Computed values

Task: estimate the hybrid DFT (HSE06) result for Mg4PdCu2 (#166).
Answer: elastic constant C33 95.21 GPa, elastic constant C44 33.24 GPa, Poisson's ratio (Hill average) 0.288, longitudinal speed of sound in a polycrystal 4.718 km/s, transverse speed of sound in a polycrystal 2.572 km/s and elastic Debye temperature 328.1 K

Q: What does hybrid DFT (HSE06) give for ZrRuCoAl (#216) (remark: doubtful: the cell isn't fully relaxed)?
A: The volume is 14.4 Å³/atom.

Task: estimate the AM05 result for NbMn2Ga (#225) (no spin).
Answer: density of states within about 0.4 eV of the Fermi level 1.379 states/eV per atom

Q: What does PET-OMat-S (machine-learned potential) give for Ag7Zr6F31 (#148) (+1% uniaxial strain along [11-20], other dimensions held)?
A: The energy relative to the unstrained cell is 0.466 meV/atom and the uniaxial stress, positive in tension is 1.134 GPa.

Task: estimate the DFT (r2SCAN) result for Pb2OSe (#129).
Answer: computed smallest direct gap 1.749 eV

Task: estimate the DFT (LDA) result for FeW3 (Fm-3m) (remark: without LO-TO splitting).
Answer: top optical phonon 209 cm-1

Q: What does DFT-PBEsol give for Ti3NbSiC2 (#63) (remark: without LO-TO splitting)?
A: The top optical phonon is 659 cm-1.

Task: estimate the hybrid DFT (HSE06) result for Zr6CuTe2 (#189).
Answer: volume 21.3 Å³/atom

Q: What does DFT (r2SCAN) give for Fe4PdAl5 (#123)?
A: The density of states within about 0.2 eV of the Fermi level is 0.716 states/eV per atom, the spin polarisation near the Fermi level is -54.51 % and the largest spin moment on one atom is 1.791 μB.

Task: estimate the DFT-PBEsol result for GaLuO3 (#160).
Answer: static permittivity 51.5

Experimentally, ZrRuSi (Fe2P type, P-62m) has a band gap of 0 eV (a metal, no gap).
Q: What does r2SCAN+SOC give for ZrRuSi (Pnma)?
A: The computed band gap is 0.00 eV.

Task: estimate the N12 result for Ba2TaNbO6 (#123).
Answer: volume 13.4 Å³/atom